crystal & case & functional & remark & result \\
\hline
gas-phase reaction MoCl4(PMe3)2 + NH3 → MoCl3(NH2)(PMe3)2 + HCl & - & r2SCAN-D4//PBE0-D3(BJ) & not checked against measurements; the saddle lies below the separated products; a lower saddle may have been missed; the barrier from the reactants' complex may be much higher & activation enthalpy at 298 K (one step, from separated reactants) 47.2 kJ/mol \\
gas-phase reaction Si(OCH3)3(CH2CH2CH3) + SiH(OSiH3)3 → Si(OCH3)2(CH2CH2CH3)(Si(OSiH3)3) + CH3OH & second reactant: a molecular model of a hydride; surface modeled: silica & PBE0-D3(BJ)//ωB97X-D3(BJ) & not checked against measurements & activation enthalpy at 298 K (from separated reactants, singlet path) 224.7 kJ/mol \\
the gas-phase reaction Sc(iPr)3 → ScH(iPr)2 + propene & - & r2SCAN-D4//PBE0-D3(BJ) & not checked against measurements; the saddle lies below the separated products & activation enthalpy at 298 K (one step) 62.6 kJ/mol \\
the gas-phase reaction InCl2(NMe2) → InHCl2 + MeN=CH2 & - & ωB97M(2)//PBE0-D3(BJ) & not checked against measurements & activation enthalpy at 298 K (one step) 164.8 kJ/mol \\
oxidative addition RhCl(CO)$_{2}$(g) + CH$_{3}$CH$_{2}$I(g) → Rh(C$_{2}$H$_{5}$)ClI(CO)$_{2}$(g) & - & CCSD(T)//ωB97X-D3(BJ) & the same calculation in ωB97M-V missed its lab check on activation energies; backside and radical paths weren't searched; its basis overbinds saddles with such heavy atoms, so the barrier is probably too low & activation enthalpy at 298 K (from separated reactants, singlet path) -3.7 kJ/mol \\
gas-phase reaction PCl3 + HF → PFCl2 + HCl & - & ωB97M-V//PBE0-D3(BJ) & not checked against measurements; the barrier from the reactants' complex may be much higher & activation enthalpy at 298 K (one step, from separated reactants) 139.1 kJ/mol; Gibbs energy of activation at 298 K and 1 bar (one step, from separated reactants) 177 kJ/mol; Gibbs energy of activation at 500 K and 1 bar (one step, from separated reactants) 203 kJ/mol; Gibbs energy of activation at 700 K and 1 bar (one step, from separated reactants) 230 kJ/mol \\
the gas-phase reaction GaH2(CF3) → GaH + CHF3 & - & ωB97M(2)//PBE0-D3(BJ) & not checked against measurements & activation enthalpy at 298 K (one step) 261.3 kJ/mol \\
the gas-phase protolysis SiHCl3 + CH3OH → SiCl3OCH3 + H2 & - & PBE0-D3(BJ)//ωB97X-D3(BJ) & the same calculation in ωB97M-V missed its lab check on activation energies & activation enthalpy at 298 K (from separated reactants, singlet path) 107.1 kJ/mol \\
the gas-phase reaction HN(CH3)2 + cyclo[OSiH2OSiH2] → CH3N(CH3)SiH2OSiH2OH & second reactant: a molecular model of a siloxane ring of two Si; surface modeled: silica & ωB97M-V//ωB97X-D3(BJ) & not checked against measurements & activation enthalpy at 298 K (from separated reactants, singlet path) 3.9 kJ/mol \\
gas-phase protolysis Ru(CH3)Cp(CO)2 + N2H4 → Ru(NH2NH)Cp(CO)2 + CH4 & - & r2SCAN-D4//ωB97X-D3(BJ) & the same calculation in ωB97M-V missed its lab check on activation energies & activation enthalpy at 298 K (from separated reactants, singlet path) 144.5 kJ/mol \\
metathesis reaction SiF$_{4}$ + AlH$_{3}$ → SiHF$_{3}$ + AlH$_{2}$F in the gas phase & - & PBE0-D3(BJ)//ωB97X-D3(BJ) & not checked against measurements & activation enthalpy at 298 K (from separated reactants, singlet path) -12.3 kJ/mol \\
gas-phase reaction CH2CHCHCH2 → CH2CCCH2 + H2 & - & r2SCAN-D4//PBE0-D3(BJ) & the same calculation in ωB97M-V missed its lab check on main-group barriers & activation enthalpy at 298 K (one step) 450.7 kJ/mol \\
the gas-phase reaction SiF2I2 → SiF2 + I2 & - & PBE0-D3(BJ) & the same calculation in ωB97M-V missed its lab check on main-group barriers & activation enthalpy at 298 K (one step) 317.5 kJ/mol; activation entropy at 298 K and 1 bar (one step) 29 J/(mol K) \\
gas-phase reaction WF6 + HOSiH2OSiH2OH → W(OSiH2OSiH2OH)F5 + HF & second reactant: a molecular model of a pair of neighbouring silanols; surface modeled: silica & r2SCAN-D4//ωB97X-D3(BJ) & not checked against measurements; a proton relay through the neighboring OH wasn't searched, and can be far lower & activation enthalpy at 298 K (from separated reactants, singlet path) 40.2 kJ/mol \\
gas-phase reaction PH2(tBu) + HF → PH(tBu)F + H2 & - & ωB97M(2)//PBE0-D3(BJ) & not checked against measurements; the barrier from the reactants' complex may be much higher & activation enthalpy at 298 K (one step, from separated reactants) 241.6 kJ/mol \\
the gas-phase reaction Mo(OEt)4 → Mo(OH)(OEt)3 + C2H4 & - & r2SCAN-D4//PBE0-D3(BJ) & not checked against measurements & activation enthalpy at 298 K (one step) 234.7 kJ/mol \\